Task: estimate the r²SCAN result for a neutral Al vacancy (site 2 of 2) in Ga4Al3As7 (space group C2) (56-atom cell, from the pure elements) (remark: doubtful).
Answer: formation energy 4.36 eV

Task: estimate the r²SCAN result for a neutral S-on-Cu antisite in CuSn2S4 (space group Fd-3m) (28-atom cell, from the pure elements).
Answer: formation energy 1.96 eV

Q: What does SCAN give for a neutral B-on-Sb antisite (site 2 of 3) in B6P2AsSb3 (space group P3m1) (48-atom cell, from the pure elements) (remark: doubtful: it includes the strain energy of another functional's geometry)?
A: The formation energy is 1.30 eV.

Q: What does MACE-MPA-0 (machine-learned potential) give for a neutral missing O atom (next to 2 Ge and 1 Si) in HfGe2SiO8 (space group C2/m, #12) (24 atoms per supercell, pure elements as reference)?
A: The formation energy is 4.24 eV.